Calculated properties

1. layered hexagonal GaN alloyed with Ca and Hf (8.33% and 8.33% of the cation sublattice, respectively), flat layers imposed, in-plane lattice fixed to that of wurtzite (0001) at +2% biaxial strain, one Ga40Ca4Hf4N48 special quasirandom structure: DFT-PBEsol (remark: not checked against measurements) lattice constant a 3.331 Å, lattice constant c 4.821 Å
2. monoclinic hafnium(IV) oxide (P2<sub>1</sub>/c, No. 14), technetium substituting for hafnium, charge -2, spin 1/2, about C1 symmetry, nucleus: Hf with 7 O at 2.03 to 2.27 Å, 3.13 Å from the atom with the most spin: PBEsol on HSE06 geometries net spin on the atom (in its Voronoi cell) 0.001 electrons
3. clean monoclinic WO3(001) surface, etch step CH2F2(g) → CH2F (on 1 O) + F (on 1 W) (CH2F2 breaking its C-F bond), simulation cell with a 1.08 nm² cross-section parallel to the surface: transition-state theory on RPBE//r2SCAN+rVV10 (remark: not checked against measurements) log10 of the rate of crossing the barrier in s⁻¹ (from the gas at 1 Torr, per free site, 25 °C) -29.8, log10 of the rate of crossing the barrier in s⁻¹ (from the gas at 1 Torr, per free site, 250 °C) -16.7, log10 of the rate of crossing the barrier in s⁻¹ (from the gas at 1 Torr, per free site, 600 °C) -9.5
4. amorphous SiO2 with 4.1 OH per nm², band of the O-H stretch of weakly hydrogen-bonded OH bonded to Hf and Si (one mode per cell) at the reacting site after the step (O)2HfCl2* + H2O → (O)2HfCl(OH)* + HCl (earlier: HfCl4 binds at O-H and loses Cl as HCl, then the grafted group loses Cl as HCl to another O-H), 1.5 nm² cell: r2SCAN+rVV10 (remark: such values missed their lab check in r2SCAN+rVV10; one small patch, and a learned potential made the glass; the product may have lower forms) harmonic wavenumber 3643 cm-1, harmonic wavenumber with D in place of H 2652 cm-1
5. Si0.5Ge0.5(100) slab with one Si-bound OH and one Ge-bound H per dimer, alternating between the two sides of the row, Cl atom (bonded to H and 3 F) of intact adsorbed ClF3, areal coverage of 0.82 per square nanometer: HSE06 ΔSCF on r2SCAN+rVV10 geometries (remark: not checked against measurements; one random arrangement of the alloy; at best metastable, as a reacted form is lower; less sure, as electrons probably drifted into a level that the hole pulls down) core-level Cl 2p3/2 binding-energy shift (relative to Cl bonded to 3 F in gaseous ClF3) -6.23 eV
6. zinc-blende indium monophosphide (F-43m, no. 216), O_P-Si_In, charge +2, Cs symmetry, atom: the defect's Si, with 1 O and 3 P as neighbours: DFT-r2SCAN (remark: the defect has a further local mode, which wasn't calculated) on-site force constant (stiffest axis, with all other atoms held) 33.4 eV/Å², on-site force constant (middle axis, with all other atoms held) 12.9 eV/Å², on-site force constant (softest axis, with all other atoms held) 10.8 eV/Å²
7. CHOH adsorbed on the Mo(110) surface precovered with 4.5 × 10^14 N(CH3)2/cm², 1.12 nm² of surface per periodic cell: optB88-vdW//rev-vdW-DF2 (remark: the same calculation in rev-vdW-DF2 missed its lab check on clean surfaces; an adsorbed state may be short-lived) change in adsorption energy from the clean surface (positive if weaker) 0.23 eV
8. one B atom on unsupported pristine monolayer WS2 in the 1H phase, translocation transition state: r2SCAN+rVV10 (remark: bonds of the sheet break open) deformation energy of the sheet 2.69 eV, net spin moment 1 μB
9. dinickel silicide (Pnma, no. 62), Co2Si structure with b < a < c, sheared on the (010) plane in the [001] direction, remaining stresses relaxed to zero: RPBE true shear stress (at 1.4% shear strain) 0.74 GPa, true shear stress (at 3.5% shear strain) 1.84 GPa, true shear stress (at 7% shear strain) 3.48 GPa, true shear stress (at 10.5% shear strain) 4.69 GPa, true shear stress (at 14% shear strain) 5.30 GPa, true shear stress (at 17.5% shear strain) 5.45 GPa
10. one S atom on free-standing monolayer h-BN with a four-atom hole (one N and its three neighbours) whose 6 rim atoms are replaced by O, where it lands: RPBE-D3(0) on r2SCAN+rVV10 geometries net spin moment 2 μB
11. MnCl2(10-14) surface, reaction Mn(NMe3)* + 2 Cl* → Mn vacancy + MnCl2(NMe3)(g) at a top Mn atom (originally bonded to 5 Cl), simulation cell with a 1.58 nm² cross-section parallel to the surface: ωB97M-V//r2SCAN+rVV10 (remark: not checked against measurements) desorption energy of the etch product 3.06 eV
12. amorphous In-Zn-O with In:Zn = 1:2, O atom (neighbours Zn at 1.98 Å (which has 4 O), Zn at 2.09 Å (4 O), In at 2.10 Å (4 O), Zn at 2.13 Å (3 O); 2.38 Å from the defect) at an O vacancy with one H 2.5 Å away (charge -1; as H on metal; the missing O was bonded to 1 In and 3 Zn; the metals nearest to the vacant site are In at 1.6 Å, Zn at 1.8 Å, Zn at 1.8 Å, Zn at 2.1 Å and In at 3.4 Å): DFT-r2SCAN (remark: such values missed their lab check; a learned potential made the glass; it may ionize in a larger cell; metals trap two of the electrons, and in HSE06 such forms are almost never as stable as charge +1) quadrupole coupling C_Q of ¹⁷O 2.03 MHz, field-gradient asymmetry η 0.50
13. N(CH3)2 adsorbed on Ru/Si-terminated CsCl-type RuSi(110) precovered with 14.4 Si per nm², 0.97 nm² of surface per periodic cell: rev-vdW-DF2 (remark: the surface itself rearranges) shortest bond from adsorbate N to surface Si 1.73 Å, longest C-H bond length within the adsorbate 1.11 Å, longest C-N bond length within the adsorbate 1.46 Å
14. a Si vacancy near the interface of SiO2 on 4H-SiC(1-100), 0.2 Å into the 4H-SiC from interface 2, at a site bonded to 3 C + 1 O: TASK (remark: one site in one model; shallow levels aren't counted; the defect moves or rebonds away from this site; a broken-symmetry spin state) stable charge with the Fermi level at the VBM of 4H-SiC 2 e, stable charge with the Fermi level at the CBM of 4H-SiC -3 e
15. amorphous InGa3Zn2O8 capped with amorphous Al2O3, interstitial O (charge 0; 2.9 Å into the amorphous Al2O3 from the interface; nearest its centre are O at 0.0 Å, O at 1.5 Å and Al at 2.1 Å) in a stack: PBEsol on HSE06 geometries (remark: atoms' shifts narrowly missed their lab check; one small model of the interface; includes a wider rearrangement of the stack) initial-state O 1s binding-energy shift caused by the defect (one atom 1.5 Å from the defect's centre) 2.80 eV, initial-state Al 2p binding-energy shift caused by the defect (one atom 2.1 Å from the defect's centre, the 3rd highest in value of 3 sorts there) -0.15 eV, initial-state Al 2p binding-energy shift caused by the defect (one atom 2.1 Å from the defect's centre, the 2nd highest in value of 3 sorts there) -0.03 eV, initial-state Al 2p binding-energy shift caused by the defect (one atom 2.1 Å from the defect's centre, the highest in value of 3 sorts there) 0.30 eV, initial-state O 1s binding-energy shift caused by the defect (one atom 2.3 Å from the defect's centre) -0.49 eV, initial-state O 1s binding-energy shift caused by the defect (one atom 2.5 Å from the defect's centre) -0.24 eV
16. β-Si3N4(0001) at surface densities of 6.0 F nm⁻² and 6.0 NH nm⁻², etch step (*N)SiF3 + CH3F(g) → *N(CH3) + SiF4(g) (CH3F breaking the last Si-N back bond; once the site has reacted with 2 HF), computational cell spanning 1.50 nm² in the surface plane: transition-state theory on RPBE//r2SCAN+rVV10 (remark: r2SCAN+rVV10 missed its lab check on barriers) log10 of the rate of crossing the barrier in s⁻¹ (from the gas at 1 Torr, per free site, 25 °C) -54.8, log10 of the rate of crossing the barrier in s⁻¹ (from the gas at 1 Torr, per free site, 250 °C) -30.7, log10 of the rate of crossing the barrier in s⁻¹ (from the gas at 1 Torr, per free site, 600 °C) -17.7
17. initially bare MgO(100), with O replaced by 2 F at 5.7 per nm², recoil ejection of F from the surface, single recoil event of 10.26 eV, outermost F knocked outward at 0° to the surface normal, 3 F-Mg bonds to the substrate, 1.41 nm² supercell at 0 K: r2SCAN molecular dynamics (remark: the fragment may still share charge with the slab where its flight was stopped) force pulling the F back (at 42.89 fs) 1.47 eV/Å, force pulling the F back (at 51.71 fs) 1.10 eV/Å
18. wurtzite GaN (P63mc), Al on Ga's site next to B on Ga's site, charge +1, spin 1/2, about Cs symmetry, nucleus: N with 1 Al at 1.89 Å and 3 Ga at 1.95 to 1.96 Å, 2.89 Å from the atom with the most spin: DD-PBE0 on HSE06 geometries isotropic ¹⁴N hyperfine coupling a 4.07 MHz, axial ¹⁴N hyperfine coupling b (A∥ = a + 2b) 2.54 MHz, quadrupole coupling eQVzz/h of ¹⁴N -0.77 MHz, net spin on the atom (in its Voronoi cell) 0.044 electrons
19. amorphous InGaZnO4, Ga atom (neighbours O at 1.83, 1.83 and 1.87 Å; nearest metal Zn at 2.91 Å; 2.07 Å from the defect) at an O vacancy holding one H (charge 0; as H on metal; the missing O was bonded to 1 Ga and 3 Zn; nearest metals Zn at 1.7 Å, Zn at 1.9 Å, Ga at 2.1 Å, Zn at 2.2 Å and In at 3.4 Å): DFT-r2SCAN (remark: a learned potential made the glass; it may ionize in a larger cell; this form is never the stable one in HSE06) net s spin on the atom (in its PAW sphere) 0.026 electrons, net p spin on the atom (in its PAW sphere) 0.041 electrons, net d spin on the atom (in its PAW sphere) 0.011 electrons
20. amorphous In-Zn-O with In:Zn = 1:1, O atom (bonded to 3 In and 1 Zn; 3.27 Å from the defect) at an O vacancy with one H 3.4 Å away (charge -1; as H on metal; the missing O was bonded to 3 In and 1 Zn; the metals nearest to the vacant site are Zn at 1.6 Å, In at 1.9 Å, In at 1.9 Å, In at 2.8 Å and In at 3.4 Å): LAK on r2SCAN geometries (remark: such values missed their lab check; a learned potential made the glass; it may ionize in a larger cell; metals trap two of the electrons, and in HSE06 such forms are almost never as stable as charge +1) quadrupole coupling C_Q of ¹⁷O 2.61 MHz
21. the aqueous cleavage of the Si-Cl bond of Si(SiH3)3-Cl (a cluster model of silicon after a halogen's etch) by NH3, 3 further explicit waters, etchant at 1 mol/L, associative path: DLPNO-CCSD(T)/CBS//B3LYP-D4 plus ωB97M-V/SMD solvation (remark: this method missed its lab check; rough, as its top isn't a saddle) Gibbs energy barrier at 25 °C (largest rise from the reactants or any minimum reached first) 48.8 kJ/mol, log10 of the Eyring rate per bond in s⁻¹ (25 °C, 1 mol/L of etchant) 4.3
22. monoclinic Hf0.5Zr0.5O2, space group P21/c, doped with praseodymium (18.8% of cation sites) and containing 4.69% compensating oxygen vacancies, unstressed, disorder represented by a single Hf13Zr13Pr6O61 quasirandom cell: r2SCAN+rVV10 (remark: the monoclinic phase is strongly distorted) effective coordination number of Pr 6.8, mean bond length of Pr 2.387 Å, effective coordination number of Hf 6.4, mean bond length of Hf 2.123 Å, effective coordination number of Zr 6.2, mean bond length of Zr 2.127 Å
23. amorphous In-Ga-Zn oxide (In:Ga:Zn = 2:1:1), O atom (bonded to 1 In and 2 Ga; to 2 In and 2 Ga without the defect; 2.92 Å from the defect) at an O vacancy (charge +2; the missing O was bonded to 2 Ga and 1 Zn; nearest metals Ga at 1.8 Å, Zn at 1.9 Å, Ga at 2.7 Å, Ga at 2.7 Å and Ga at 3.4 Å): LAK on r2SCAN geometries (remark: such values missed their lab check; a learned potential made the glass) quadrupole coupling C_Q of ¹⁷O -3.01 MHz
24. a-Ti48W12N40, generated by melt quenching: DFT-PBEsol (remark: a learned potential made the glass) shortest distance from W to the nearest W 2.49 Å, shortest distance from W to the nearest N 1.92 Å, shortest distance from W to the nearest Ti 2.49 Å, shortest distance from N to the nearest N 2.42 Å, shortest distance from N to the nearest Ti 1.89 Å, shortest distance from Ti to the nearest Ti 2.46 Å